| formula | space group | case | functional | remark | result |
|---|---|---|---|---|---|
| reactant complex (RC) of the protolysis YCl3(g) + HCOOH(g) → Y(HCOO)Cl2(g) + HCl(g) | - | singlet | ωB97X-D3(BJ) | - | H–Cl distance (bond formed in the reaction) 2.04 Å; Mayer bond order (MBO) of the H–Cl bond created during the reaction 0.18 |
| zirconium monocarbide | Fm-3m, #225 | bismuth diffusing by the vacancy mechanism, on C's site, paired with a vacancy of C | r²SCAN | not checked against measurements | E_b(solute–vacancy), with E_b > 0 for attraction 0.23 eV |
| a-HfO2-coated a-InGaZn4O7 | - | O atom (bonded to 3 Zn at 1.94 to 2.08 Å and 1 In at 2.21 Å; 4.9 Å from the defect's centre; 3.3 Å into the amorphous InGaZn4O7 from the interface) at an O vacancy with added N (charge +2; spin moment 1 μB; 0.6 Å into the amorphous HfO2 from the interface) in a stack | r2SCAN ΔSCF on HSE06 geometries | atoms' shifts narrowly missed their lab check; one small model of the interface; the mean of any spin-split line; includes a wider rearrangement of the stack | O 1s chemical shift from the average binding energy in the bulk-like region of the amorphous InGaZn4O7 in the absence of the defect 0.32 eV |
| amorphous oxide with a metal composition of In:Ga:Zn = 1:3:6 | - | O atom (bonded to 1 Ga and 3 Zn; 2.46 Å from the defect) at an O vacancy with one H 4.0 Å away (charge -1; as H on metal; the missing O was bonded to 2 Ga and 2 Zn; the metals nearest to the vacant site are Ga at 1.3 Å, Zn at 1.8 Å, Zn at 2.0 Å, Zn at 3.1 Å and Ga at 3.6 Å) | r²SCAN | not checked against measurements; a learned potential made the glass; metals trap two of the electrons, and in HSE06 such forms are almost never as stable as charge +1; includes a lasting rearrangement of the glass; without the cell's charged background, about 0.2 eV higher per unit of positive charge; with the core hole its sign may differ | O 1s binding energy shift in the initial-state approximation, relative to the O mean in the pristine film -0.20 eV; initial-state ΔBE(O 1s) vs. the same atom without the defect -0.37 eV |
| quartz (silicon dioxide) | P3221, #154 | aluminum–carbon defect pair (Al_Si–C_Si), in its lowest form at each charge | DD-r2SCAN | not checked against measurements | (0/1−) CTL above the VBM 3.89 eV; pressure coefficient of the (0/-1) transition level relative to the valence band maximum -114 meV/GPa; ∂(E_CBM − ε(0/-1))/∂P 243 meV/GPa |
| the reaction SiBrCl2* → SiCl2* + Br* on Si-terminated ZrSi2(021) (axes c < a < b) | - | - | optB88-vdW//rev-vdW-DF2 | the same calculation in rev-vdW-DF2 missed its lab check | activation energy (E_a) relative to the adsorbed reactant state 0.36 eV |
| Ge(111) with a monolayer of H (one on each outermost Ge atom) | - | etch step (*Ge)SiBr3 → *GeBr + SiBr2(g) (SiBr2 leaving), 1.25 nm² cell | r2SCAN+rVV10 | - | shift in the out-of-plane dipole per cell relative to the pre-step surface (positive toward vacuum, after reaction and loss of any volatile product) -0.03 e Å |
| beta-silicon nitride | - | boron–magnesium defect pair (B_Si–Mg_Si), charge -2, spin 1/2, about Cs symmetry, nucleus: Si with 4 N at 1.72 to 1.74 Å, 1.74 Å from the atom with the most spin | PBEsol on HSE06 geometries | the isotropic part lacks core polarization | isotropic part of the ²⁹Si hyperfine tensor 24.1 MHz; ²⁹Si dipolar hyperfine coupling T (A∥ = a_iso + 2T) -0.99 MHz |
| CH3CH2I(a) → C2H5(a) + I(a) on the Ir(111) surface with a preadsorbed fluorine density of 11.6 atoms/nm² | - | 1.03 nm² cell | harmonic transition-state theory on RPBE//rev-vdW-DF2 | - | log₁₀ of the forward rate constant k_f (s⁻¹) at 200 °C 7.6; log₁₀ of the forward rate constant k_f (s⁻¹) at 300 °C 8.7; log₁₀ of the forward rate constant k_f (s⁻¹) at 400 °C 9.4; 300 °C reverse rate constant per site at unit coverages, log10(k/s⁻¹) 4.4 |
| P-doped 2H-MoS2 (P63/mmc) with 1.56% of S sites substituted (5.8×10²⁰ cm⁻³) | - | bulk layered crystal, periodic array of neutral dopants, at the undoped r2SCAN+rVV10 lattice, no spin-orbit coupling | r2SCAN on r2SCAN+rVV10 geometries | the same calculation in HSE06 missed its lab check | optical effective mass of the valence-band holes 0.904 mₑ; unscreened plasma frequency 0.937 eV |
| the product complex of the gas-phase abstraction TaH3Cp2 + Br → TaH2Cp2 + HBr | - | doublet | r2SCAN-D4//ωB97X-D3(BJ) | not checked against measurements; strong spin-orbit coupling is left out | enthalpy minus the summed enthalpies of the isolated reactants, all at 298 K -146.5 kJ mol⁻¹ |
| fluorinated α-Al2O3(0001), with 15.3 bridging F per nm², then modified (O replaced by 2 F: 2.9 per nm²) | - | recoil ejection of AlF from the surface, kick along the outward normal to the group AlF as a whole, which has 5 Al-F bonds to the surface and whose Al lies 1.35 Å below the highest atom, 1.37 nm² cell at 0 K, one trajectory after a recoil of 6.767 eV, the departing fragment being the kicked atoms with any ligands that hung on them, less any that have broken away | r2SCAN molecular dynamics | may be off, as the trajectory didn't conserve energy well | kinetic energy of the leaving fragment in the normal direction, t = 164.28 fs 0.67 eV; kinetic energy of the leaving fragment in the normal direction, t = 221.28 fs 0.10 eV |